DFT results

When scandium replacing tungsten (ScW) in WP$_2$ [C2/m, no. 12] (16.7% Sc doping) is calculated with DFT-r2SCAN (remark: doubtful: the average over energy may be far from the value at the Fermi level itself, and can even change the other way), the density of states within about 0.4 eV of the Fermi energy is 0.284 states/eV per atom. When a neutral fluorine interstitial (F$_{\mathrm{i}}$) in MgV$_2$ZrO$_6$ [R3, no. 146] (relative to the pure elements, supercell of 40 atoms) is calculated with DFT-r2SCAN (remark: doubtful: the run may have ended in a false, metastable or unconverged electronic or spin state), the E$_f$ is -2.19 eV. When Rh$_5$Pt$_3$ [P4/mmm, no. 123] is calculated with PET-OMAD-S (machine-learned potential), the formation energy per atom is -0.03 eV per atom. When a (11-20) slab of Sc$_4$Pt$_2$CuZn [R-3m, no. 166] (9.2 Å slab) is calculated with DFT-HSE06, the work function Φ is 3.69 eV. When boron replacing carbon (BC) (2-fold site) in CsC$_2$N$_5$ [C2/c, no. 15] (substitution level 1/8) is calculated with DFT-HSE06 (remark: doubtful: it relaxed to a cell whose proportions differ from the given one's by over 8%), the substitution energy is 2.05 eV. We ran DFT-HSE06 on a (100)-oriented film of Zr$_2$Sn (approximately 8 Å thick, with Pb on the outermost Sn sites) and found that its computed band gap E$_g$ is 0.00 eV. We ran DFT-PBEsol on P substituting for O (site 2 of 2) in Ba2Ir3O9 [I23] (1 in 18) and found that its density of states within about 0.4 eV of the Fermi energy is 0.486 states/eV per atom. When a neutral fluorine interstitial (F$_{\mathrm{i}}$) in HfTe$_2$ [P-3m1, no. 164] (-2.4% biaxial (0001) strain, 27-atom supercell, Hf-rich conditions) is calculated with PET-MAD-S 1.6 (machine-learned potential) (remark: doubtful: it includes the strain energy of another functional's geometry), the E$_f$ is -1.92 eV.